Simulation summary

the reaction Ir(CH2CHCH2)(CO)3* → Ir(CO)3* + CH2CHCH2* on Ir(211) precovered with 7.7 O per nm², 1.82 nm² cell / harmonic transition-state theory on optB88-vdW//rev-vdW-DF2 (remark: the same calculation in rev-vdW-DF2 missed its lab check on clean surfaces' barriers; the barrier may be too high, as the path starts above the reactants' lowest state; a lower path may have been missed; may be too fast, as any rise to the separated fragments isn't counted) / log₁₀ of the reaction probability per gas-surface collision at 300 °C, without blocking by the layer: 0.0
reaction SiH3N(CH3)2* → N(CH3)2* + SiH3* on Ni/Si-terminated NiSi(111) precovered with 1.9 (EtCp) per nm², 1.54 nm² cell / harmonic transition-state theory on rev-vdW-DF2 (remark: this method missed its lab check on clean surfaces' barriers; any barrier to entering the layer is left out; may be too fast, as any rise to the separated fragments isn't counted) / log₁₀ of the reaction probability per gas-surface collision at 300 °C, without blocking by the layer: -2.3
the reaction Ru(C6H6)(chd)* → Ru(cyclo[CCHCHCHCHCH])(chd)* + H* on Al-terminated RuAl(100) precovered with 22.3 Ru per nm², 1.61 nm² cell, chd: 1,3-cyclohexadiene / harmonic transition-state theory on optB88-vdW//rev-vdW-DF2 (remark: the same calculation in rev-vdW-DF2 missed its lab check on clean surfaces' barriers; the barrier may be far too high, as the path may not begin at the reactant's lowest pose; the program warned about an electronic state; the search may have missed a lower arrangement of the layer; a lower path, on which other bonds change too, may exist; the barrier may be too low, as DFT didn't follow the whole path; may be too fast, as any rise to the separated fragments isn't counted) / log10 of the reaction probability per gas-surface collision at 300 °C: 0.0
dissociation of adsorbed H₂O₂ into 2 adsorbed OH on Mo(110) with 12.5 preadsorbed CO per nm², 1.12 nm² cell / harmonic transition-state theory on RPBE//rev-vdW-DF2 (remark: any barrier to entering the layer is left out; no saddle was found on the path) / log₁₀ of the reaction probability per gas-surface collision at 300 °C, without blocking by the layer: -13.6